Calculated properties

CN3Ti4 (space group Cmmm, no. 65) by PBE → density of states within about 0.4 eV of the Fermi energy 0.372 states/eV per atom
intermetallic Ta2NbWAl12 (space group Pmmm, no. 47), Ge at the Al position (Ge_Al) (site 1 of 6), substituted fraction x = 1/24 by r2SCAN+SOC → density of states within about 0.4 eV of the Fermi energy 0.205 states/eV per atom
CoNi2PdGe2Si2 (space group Pm) by LAK → density of states within about 0.4 eV of the Fermi energy 0.293 states/eV per atom
SnSi2 (space group P3m1), neutral Sn vacancy (site 2 of 4), 36-atom cell by PBEsol → density of states within about 0.4 eV of the Fermi energy 0.226 states/eV per atom
P (space group Cmce), Se substituting for P, 1 in 24 by LDA → density of states within about 0.4 eV of the Fermi energy 0.182 states/eV per atom
Mo2SSe7Ta2 (space group P3m1, no. 156), neutral missing Ta atom (V_Ta) (next to 3 S and 3 Se), 36-atom supercell by PBEsol → density of states within about 0.4 eV of the Fermi energy 0.281 states/eV per atom
TiZrCN (space group R3m) by r2SCAN → density of states within about 0.4 eV of the Fermi energy 0.319 states/eV per atom
titanium(IV) selenide, Sc at the Ti position (Sc_Ti) in a sheet, doped with 25% scandium by LDA+SOC → density of states within about 0.4 eV of the Fermi energy 0.354 states/eV per atom
Ti (space group Fm-3m), neutral Ti vacancy, 27-atom cell by revTPSS → density of states within about 0.4 eV of the Fermi energy 1.601 states/eV per atom
Fe3Co2Ni7 (space group Pmm2) by r2SCAN+rVV10 → density of states within about 0.4 eV of the Fermi energy 0.587 states/eV per atom, spin polarization near E_F -53.62 %, largest on-site spin moment 3.117 Bohr magnetons
fcc gold, neutral vacancy (V_Au), 27-atom supercell by PBEsol (remark: doubtful: the k-mesh, or the interpolation on it, may be too coarse) → density of states within about 0.4 eV of the Fermi energy 0.244 states/eV per atom
ordered Hf0.25Ti0.75Si (space group Pm, no. 6) by optB88-vdW → density of states within about 0.4 eV of the Fermi energy 0.381 states/eV per atom
TaMoSe3Te (space group P3m1), Nb substituting for Ta, 1 in 4 by r2SCAN+rVV10 (remark: doubtful: the cells may differ in a second way, such as a distortion that only some of them made, so their differences needn't come from the stated change) → density of states within about 0.4 eV of the Fermi energy 0.340 states/eV per atom
CGeSi2 (space group P3m1, no. 156) by GFN1-xTB (tight binding) → density of states within about 0.4 eV of the Fermi energy 0.081 states/eV per atom
ordered Ge0.875Si0.125 (space group R3, no. 146), B at the Si position (B_Si), substituted fraction x = 1/4 by PBEsol+D3(BJ) → density of states within about 0.4 eV of the Fermi energy 0.156 states/eV per atom
magnesium copper zirconium carbide MgCu2ZrC2 (space group P4/mmm, no. 123), neutral missing C atom (V_C), 24-atom supercell by revTPSS → density of states within about 0.4 eV of the Fermi energy 0.506 states/eV per atom
ordered W0.5Mo0.5B2 (space group P-3m1, no. 164), neutral missing Mo atom (V_Mo), 48-atom supercell by PBE → density of states within about 0.4 eV of the Fermi energy 0.274 states/eV per atom
intermetallic InPb (space group I-4m2, no. 119) by PBEsol → density of states within about 0.4 eV of the Fermi energy 0.569 states/eV per atom
GaB2AsSb2 (space group P3m1), Zn replacing B (next to 3 As and 1 Sb), 1 out of 8 by r2SCAN → density of states within about 0.4 eV of the Fermi energy 0.082 states/eV per atom
intermetallic FePtNi6 (space group Fm-3m, no. 225) by PBEsol → density of states within about 0.4 eV of the Fermi energy 1.158 states/eV per atom, spin polarization near E_F -55.97 %, Voigt–Reuss–Hill shear modulus 105.7 GPa, Hill Young's modulus E_H 275.4 GPa, highest Γ-point phonon frequency of the simulation cell 300.5 cm-1, largest on-site spin moment 2.969 Bohr magnetons
CHfN2Ti2 (space group P3m1, no. 156) by vdW-DF-cx → density of states within about 0.4 eV of the Fermi energy 0.353 states/eV per atom
platinum (space group Fm-3m, no. 225) by WC → density of states within about 0.4 eV of the Fermi energy 1.557 states/eV per atom
As2Cu4P2Ti (space group P4/mmm, no. 123), neutral missing P atom (V_P) (8-fold site), 36-atom supercell by PBEsol → density of states within about 0.4 eV of the Fermi energy 0.437 states/eV per atom
NbSi2C3 (space group P3m1) by TPSS → density of states within about 0.4 eV of the Fermi energy 0.353 states/eV per atom